First-principles data

We ran CCSD(T)//ωB97X-D3(BJ) on gaseous BCpMe2 (name: (cyclopentadienyl)dimethylborane) (remark: not checked against measurements) and found that its vertical ionisation energy (VIE) is 8.56 eV, its adiabatic ionization energy is 8.21 eV, its adiabatic electron affinity (AEA) is 0.04 eV and its vertical detachment energy of the anion is 0.66 eV. We ran B2GP-PLYP-D3(BJ)//ωB97X-D3(BJ) on gaseous ScH(NMe2)2 (name: bis(dimethylamido)hydridoscandium) (remark: not checked against measurements) and found that its vertical ionisation energy (VIE) is 8.00 eV, its adiabatic ionization energy is 7.45 eV, its adiabatic electron affinity (AEA) is 0.28 eV and its vertical detachment energy of the anion is 0.52 eV.